1. O vacancy with added NH near the a-Al2O3/a-SiO2 interface, 0.6 Å into the a-Al2O3 from interface 1: DFT (r2SCAN) (remark: one site in one model; one charge is only metastable; the glass itself may hold the carrier; the same calculation in HSE06 missed its lab check) (+2/+1) charge transition level above the VBM of amorphous Al2O3 -0.86 eV
2. water-induced rupture of the Ge–Ge bond in the model germanium cluster GeH2(OH)-GeH3 with the aid of H3PO4 in aqueous medium, 3 extra explicit H2O, [etchant] = 1 M, direct route, no adduct: r2SCAN-D4/SMD//B3LYP-D4 (remark: this method missed its lab check; ωB97M-V's barriers for Ge and SiGe are far above those from measured etch rates) activation free energy at 25 °C (largest rise from the reactants or any earlier minimum) 145.4 kJ/mol, log₁₀(k_TST/s⁻¹) per bond (25 °C, [etchant] = 1 M) -12.7
3. 4-cation-layer free-standing (001) slab of α-PbO2-structured GeO2 (Pbcn), indices defined for lattice constants 4.3, 5.3, 4.8 Å, nothing adsorbed: one-shot HSE06 on r2SCAN+rVV10 orbitals and geometries (remark: not checked against measurements) surface energy (mean of both faces) 1.21 J m-2, ΔE vs. bulk rutile (P42/mnm) 546.3 meV per cation
4. CHCN adspecies on the Al termination of NiAl(100): rev-vdW-DF2 shortest C–Al bond length between adsorbate and surface 2.17 Å, shortest N–Al bond length between adsorbate and surface 2.07 Å, C–H bond distance in the adsorbate 1.09 Å, d_C–C of the adsorbed species 1.34 Å, C–N bond distance in the adsorbate 1.23 Å
5. cleavage of the Si–C bond in Si(OH)3-CH3, a molecular model of low-k organosilicate glass, by the HF2⁻ ion in water, 2 additional explicit water molecules, 1 M etchant, associative mechanism: PBE0-D3(BJ)/SMD//B3LYP-D4 (remark: this method missed its lab check) Gibbs free energy of association of the separated reactants into the reactant complex at 25 °C 2.7 kJ/mol, Gibbs energy of activation Δ‡G for TS1 measured from the isolated reactants (formation of the Si-F bond, 25 °C) 59.7 kJ/mol, Gibbs free energy of the intermediate (adduct) relative to the separated reactants at 25 °C 46.6 kJ/mol, ΔG(isolated reactants → transition state 2) for Si–C cleavage accompanied by H transfer at 25 °C 154.0 kJ/mol, Gibbs free energy of the product complex relative to the separated reactants at 25 °C -85.3 kJ/mol
6. α-Al2O3 (R-3c), Au substitutional on Al, μ_tot(q = +2) = 0 μB, μ_tot(q = +1) = 1 μB: HISS (remark: such values missed their lab check) emission linewidth at 0 K for electron capture by the +2 charge state 0.83 eV
7. Ga-Zn-O in the amorphous phase (Ga:Zn at. ratio 5:1), O atom (bonded to 2 Ga and 1 Zn; 3.75 Å from the defect) at an O vacancy holding one H (charge -1; as H on metal; the missing O was bonded to 3 Ga; nearest metals Ga at 1.8 Å, Ga at 1.8 Å, Ga at 2.5 Å, Ga at 3.4 Å and Ga at 3.7 Å): LAK on r2SCAN geometries (remark: such values missed their lab check; a learned potential made the glass; metals trap two of the electrons) ¹⁷O quadrupolar coupling constant C_Q 4.16 MHz
8. reaction [As(H2PO4)(OH)2] + H3PO4 ⇌ [As(H2PO4)2(OH)] + H2O in aqueous solution, ligand, in any protonation state: phosphate: LC-ωPBE-D3(BJ)/SMD//B3LYP-D4 with no outer waters (remark: not checked against measurements, and ωB97M-V/SMD's mean absolute error on binding constants is 9.3 log units) log Keq at 25 °C 1.3
9. bare amorphous InGaZnO4, one impact of a neutral 25 eV Ar atom, incident along the normal, aimed at a point 0.1 Å from the middle of the widest gap between the top atoms, trajectory axis 1.13 Å from O sitting 1.8 Å below the top and 1.83 Å from Zn sitting 2.4 Å below the top, slab temperature 0 K, depth below the host's uppermost atom (above it counts as negative): r2SCAN molecular dynamics (remark: the total energy wasn't well conserved; one trajectory, not a mean; a learned potential made the glass) total kinetic energy of the slab atoms after 43.9 fs 6.81 eV, total kinetic energy of the slab atoms after 53 fs 5.84 eV, total kinetic energy of the slab atoms after 74.9 fs 10.29 eV, total kinetic energy of the slab atoms after 110.2 fs 10.36 eV, total kinetic energy of the slab atoms after 193.8 fs 8.68 eV, total kinetic energy of the slab atoms after 298 fs 7.73 eV
10. In-Ga-O in the amorphous phase (In:Ga at. ratio 3:1), metal atom (of those within 4 Å) whose 1s level changes most at interstitial H (charge +1): r2SCAN ΔSCF (remark: not checked against measurements; a learned potential made the glass; some sites include a lasting rearrangement of the glass) 1-standard-deviation spread of the In 3d XPS chemical shift over the 25 sites at which that atom is indium 0.30 eV
11. SiO2-capped Si0.75Ge0.25(001) pseudomorphically strained to silicon, O atom (bonded to 3 Si at 1.76 to 1.88 Å; 2.6 Å from the defect's centre; 1.6 Å into the Si0.75Ge0.25 from the interface) at interstitial H (charge +1; 0.4 Å into the amorphous SiO2 from the interface) in a stack: PBEsol ΔSCF on HSE06 geometries (remark: atoms' shifts narrowly missed their lab check; one small model of the interface; the alloy is an ordered stand-in; includes a wider rearrangement of the stack; a final state kept from drawing electrons into an empty level) ΔBE (O 1s, same atom, with defect minus without) 1.92 eV, O 1s initial-state shift referenced to the same atom without the defect 2.43 eV, screening part of the defect-induced O 1s core-level shift (same atom, with vs. without the defect) -0.51 eV
12. SiH2I2 on clean In0.5Ga0.5As(110), coverage 0.69 per nm², reacted: split into SiH2I (on As) and I (on In), 1 I-Si bond opened: RPBE-D3//r2SCAN+rVV10 (remark: the same calculation in r2SCAN+rVV10 missed its lab check; the alloy is an ordered stand-in; other products may be lower) energy change on reactive adsorption of the gas-phase molecule (negative if exothermic) -1.64 eV
13. cubic Si (Fd-3m), substitutional Fe on the Si site at a perfect 60° dislocation, Burgers vector 1/2⟨110⟩, line along ⟨110⟩, glide plane (111), core structure: glide set, with a 5/7 ring and its core atoms paired along the line, one defect per 15.4 Å of line: HSE06 on r2SCAN geometries (remark: the same calculation in r2SCAN missed its lab check) dislocation binding energy with the Fermi level at the middle of the band gap, positive if attractive, defect charge -1 in the bulk and 0 at the dislocation core 1.44 eV, Eb to the dislocation (q = 0, Eb > 0 attractive) 1.61 eV
14. In-Zn-O in the amorphous phase (In:Zn at. ratio 1:1), O atom (neighbours Zn at 1.93 Å (which has 4 O), Zn at 2.04 Å (4 O), In at 2.20 Å (5 O), In at 2.43 Å (6 O); 2.5 Å from the defect) at an O vacancy holding one H (charge +1; as H on metal; the missing O was bonded to 2 In and 2 Zn; nearest metals Zn at 1.9 Å, In at 2.1 Å, In at 2.2 Å, Zn at 2.3 Å and Zn at 3.0 Å): r2SCAN ΔSCF (remark: not checked against measurements; a learned potential made the glass; without the cell's charged background, about 0.2 eV higher per unit of positive charge) O 1s core-level binding energy shift relative to the O average in the defect-free film 0.23 eV
15. N replacing O, plus added H, near the interface of an amorphous HfO2 layer on amorphous InGa3Zn2O8, 0.6 Å into the a-InGa3Zn2O8 from interface 1: hybrid DFT (HSE06) (remark: one site in one model; includes a wider rearrangement of the stack; an unsure charge correction; the passivant doesn't stay bonded at the defect; not checked against measurements) detachment energy of hydrogen as a free atom, with the charge state staying at +5 3.55 eV, binding energy Eb referenced to an isolated H atom, positive for a bound state, for the Fermi level at the valence band maximum of amorphous InGa3Zn2O8 5.48 eV, Eb(H) at EF = midgap of a-InGa3Zn2O8 (vs. free H atom, Eb > 0 means bound) 4.05 eV
16. adsorbed palladium cluster of 2 atoms on single-layer MoTe2, most favorable adsorption geometry found, cluster unreacted with the surface: DFT-PBEsol (remark: the same calculation in r2SCAN+rVV10 missed its lab check) Eb/n relative to isolated adatoms (positive = attractive) -0.09 eV, energy required to detach a single atom from the cluster onto the bare surface as an isolated adatom -0.19 eV, formation energy per atom relative to the bulk metal 1.59 eV, Eb = (E_slab + n E_atom − E_cluster/slab)/n 2.86 eV
17. SiO2(101) (α-cristobalite, 4.9 single silanols/nm²), band of the rock of CH3 bonded to C (mixed with the twist of CH2 bonded to C and Mo; the higher in wavenumber of 2 such; one mode per cell) at the reacting site after the step O-MoCl4* + AlEt3 → O-MoEtCl3* + AlEt2Cl (earlier: MoCl5 binds at O-H and loses Cl as HCl), cell area 1.6 nm²: rev-vdW-DF2 (remark: not checked against measurements; the product may have lower forms) out-of-plane IR intensity per cell 0.0 km/mol
18. Ti diffusion along the fcc Al Σ3[1-10](112) STGB: DFT-PBEsol (remark: the same calculation in r2SCAN missed its lab check) segregation energy from the Al lattice interior, most stable bulk site as reference (negative = stable segregation) -0.09 eV
19. m-HfO2, pair made of a W substitutional on Hf and a Si substitutional on Hf, charge 0, spin 1, about C1 symmetry, nucleus: Hf with 7 O at 2.03 to 2.30 Å, 3.32 Å from the atom with the most spin: r2SCAN on HSE06 geometries net spin within the atom's Voronoi cell 0.005 electrons
20. hydroxylated (001) face of anatase-phase TiO2 bearing 4.7 terminal OH groups per square nanometer, Cl atom (bonded to Si) of intact adsorbed Si(nPr)Cl3, surface concentration Γ = 0.78 nm⁻²: r2SCAN on r2SCAN+rVV10 geometries (remark: the real surface's full reconstruction is left out) Cl Bader charge (ground state) -0.74 e, final-state Bader charge of Cl, including the core-hole charge 0.02 e, number of electrons gained by the adsorbate on core-hole formation from Bader analysis, which overestimates the charge transfer 0.17
21. pristine (010) surface of β-Ga2O3, ordered monolayer of the amine C10H6F17N (R-NH2 → RNH2*, R = 1H,1H,2H,2H-perfluorodecyl), packing density 2.91 molecules/nm², 2 per supercell: rev-vdW-DF2 (remark: this kind of calculation missed its lab check; such tilts were far too large) average tail tilt angle from the surface normal 40.5 degrees
22. shorted capacitor of monoclinic (P21/c) ZrO2 (001) between Ni(001) electrodes, 8 cation planes thick, clamped to the polar phase's lattice, twofold axis a along the polar phase's long axis, fcc Ni strained to fit the film, abrupt single-domain model, at the narrower of its two interfaces: r2SCAN+rVV10 (remark: not checked against measurements) density of atomic contacts across the interface between film-side O and electrode-side Ni 11.3 per nm², min. contact length (film O to electrode Ni) 1.92 Å, ⟨d⟩ of O(film)–Ni(electrode) contacts 1.96 Å, density of atomic contacts across the interface between film-side Zr and electrode-side Ni 30.0 per nm², min. contact length (film Zr to electrode Ni) 2.60 Å, ⟨d⟩ of Zr(film)–Ni(electrode) contacts 3.20 Å
23. NH2- and NH-covered beta-phase Si3N4(0001) (6.0 and 6.0 per nm², respectively), C atom (in C4H13N2Si; bonded to 3 H and N; one of 4 alike) of the adsorbed product of the step N-H* + SiH(NMe2)3 → N-SiH(NMe2)2* + HNMe2, surface concentration Γ = 0.67 nm⁻²: r2SCAN ΔSCF on r2SCAN+rVV10 geometries (remark: not checked against measurements; the product may have lower forms) ΔBE_initial(C 1s) vs. C bonded to 3 H and N in SiH(NMe2)3(g) -0.18 eV
24. cubic Sc2O3 (Ia-3), vacancy on the Sc sublattice, Sc site with 6 O ligands, mean bond length 2.12 Å, net spin moment 1 μB when the charge is -2 and 0 μB when it is -3: r2SCAN + one-dimensional multiphonon theory with HSE06 coupling (remark: one charge is never the lowest (negative U); from an extrapolated curve; other routes probably dominate; such values missed their lab check badly, and real capture can be far faster) hole trapping cross-section at 300 K, direct multiphonon mechanism, trap charge -3 before capture 4.5e-15 cm²